First-principles data

| formula | case | method | remark | result |
|---|---|---|---|---|
| CHCHCHCHC* dissociation into CHCHCHC* and CH* on Ru(0001) | - | r2SCAN+rVV10//rev-vdW-DF2 | the same calculation in rev-vdW-DF2 missed its lab check | transition-state energy relative to the adsorbed reactant 1.23 eV |
| reaction Al(N(CH3)2)(CH3)2* → Al(CH3)2* + N(CH3)2* on Mo(110) | - | optB88-vdW//rev-vdW-DF2 | the same calculation in rev-vdW-DF2 missed its lab check | transition-state energy relative to the adsorbed reactant 0.43 eV; E_TS relative to the gas-phase reactant -1.98 eV |
| bond scission in RhCl(PF3)2* to give RhCl(PF3)* and PF3* on Rh(111) with a pre-existing NH adlayer of density 5.7 nm⁻² | slab area 1.57 × 10⁻¹⁴ cm² per cell | r2SCAN+rVV10//rev-vdW-DF2 | the same calculation in rev-vdW-DF2 missed its lab check on clean surfaces' barriers; the barrier may be too high, as the path starts above the reactants' lowest state; an earlier saddle may be higher; the slab's lower magnetic state isn't used | transition-state energy relative to the adsorbed reactant 0.52 eV; E_TS relative to the gas-phase reactant -2.95 eV; ΔΔE_TS (covered − clean, each vs. gas phase) 0.72 eV |
| the reaction CFO* → CF* + O* on Cu(111) | - | r2SCAN+rVV10//rev-vdW-DF2 | the same calculation in rev-vdW-DF2 missed its lab check | transition-state energy relative to the adsorbed reactant 2.08 eV |
| the reaction CH3CO* → CH2CO* + H* on Ir(211) | - | r2SCAN+rVV10//rev-vdW-DF2 | the same calculation in rev-vdW-DF2 missed its lab check | transition-state energy relative to the adsorbed reactant 0.93 eV |